{"formula": "bare (0001) face of beta-Si3N4", "case": "surface N atom (bonded to 2 Si, and to C of the adsorbate; 0.3 Å below the adsorbate-free surface's top heavy atom; one of 2 alike) beside intact adsorbed CoCp(CO)2, at a coverage of 0.67/nm²", "xc": "r2SCAN ΔSCF on r2SCAN+rVV10 geometries", "remark": "its lab check passed, but had no case like this; the surface is metastable, as it has a lower form", "N 1s BE (vs. E_vac of the adsorbate-free surface, one-point calibration to experiment) [eV]": 403.93, "N 1s core-level shift with respect to the substrate line [eV]": 1.30, "initial-state contribution to the N 1s core-level shift relative to the substrate peak [eV]": 1.23, "core-hole screening contribution to the N 1s BE shift relative to the substrate signal [eV]": 0.07}
{"formula": "clean m-HfO2(-111)", "case": "N atom (in C6H18N3Sn; bonded to 2 C and Sn) of the adsorbed product of the step Sn(NMe2)4 → Sn(NMe2)3* + NMe2*, at a coverage of 0.76/nm²", "xc": "r2SCAN ΔSCF on r2SCAN+rVV10 geometries", "remark": "its lab check passed, but had no case like this; the product may have lower forms", "N 1s BE (vs. E_vac of the adsorbate-free surface, one-point calibration to experiment) [eV]": 403.42}